Calculated properties

Formula; Symmetry; System; Method; Defect formation energy [eV]
BSc6Se5; #12; neutral vacancy on the selenium sublattice (VSe) (site 3 of 3), 36-atom cell, from the pure elements; r2SCAN meta-GGA; 4.42